Compound, Symmetry, Method, Magnetic moment [μB per atom]
OsNbSi, Pnma, DFT-PBE, 0.00
CoF2, I-42d, r²SCAN+U, 0.00